Simulation summary

According to DFT (PBEsol), tetragonal ordered Zr0.75Ti0.25O2 in I-42m ((001)-plane biaxial strain: +0.8%) (remark: doubtful) has an electron band mass of 2.64 m_e.